According to r2SCAN+D3(BJ), a Ga3PAs2(100) slab in #119 (5.9 Å thick film) (remark: doubtful: it includes the strain energy of another functional's geometry) has a surface energy of 0.97 J/m2.